r2SCAN predicts that the (210) surface of K2AgSbO4 (space group P4/mmm) has an E_surf of 0.76 J/m^2.

r2SCAN gives Ti8B16H (space group P3m1) a ΔEf of -1.01 eV atom⁻¹.

an optimally tuned hybrid (PBE-based) predicts that Ag2CuPS4 (space group I-42m) has a SR exact-exchange weight from optimal tuning of 26.2 % and a spread Ω of the Wannier function used in the optimal tuning of 3.71 Å².

r2SCAN predicts that LiZn3InS5(111) surface (space group P1) has an E_surf of 0.59 J/m^2.

r2SCAN+rVV10 predicts that Tl5Cu4Sc10S20(001) surface (space group P2/m) has an electron work function of 4.98 eV.

r2SCAN gives Ti6Co8Be15 (space group Fm-3m) a ΔEf of -0.28 eV atom⁻¹.

r2SCAN predicts that the (11-20) surface of Mg6Zn7GaTe7Se7 (space group R3) has an E_surf of 0.51 J/m^2.

r2SCAN+rVV10 gives Nb4Pt4In3Ga (space group Pmm2) a V/N of 17.1 A^3/atom.

r2SCAN predicts that the (011) surface of ThP2O7 (space group P-1) has an E_surf of 0.70 J/m^2.

r2SCAN gives Zr36Cd15In3N19 (space group P3m1) a shear modulus of elasticity of 76 GPa and a modulus of elasticity in tension of 190 GPa.

r2SCAN gives PbLaMgTaO6 (space group R3) an ion-clamped dielectric constant (r²SCAN) of 4.97.

r2SCAN+U predicts that trirutile-type NiTa2O6 has a theoretical density of 8.41 g cm⁻³ and a decomposition energy (negative if stable) of -35 meV per atom.

r2SCAN+D4 gives Bi2Pt3Te4 (space group P-3m1) a V/N of 25.6 A^3/atom.

r2SCAN+rVV10 gives CsSn7Se8S6 (space group R-3) a ΔEf of -0.56 eV atom⁻¹.

r2SCAN predicts that interstitial He in Ba3Sc2HfO8 (space group P4/mmm) has a binding energy Eb of one inserted He atom of -0.40 eV, a volume occupied by a single inserted He atom of 2.3 Å3 and a M_tot(host cell + one He atom) − M_tot(host cell) of 0.00 Bohr magnetons.

r2SCAN predicts that Be2B2PN5 (space group C2) has a ΔEf of -1.13 eV atom⁻¹.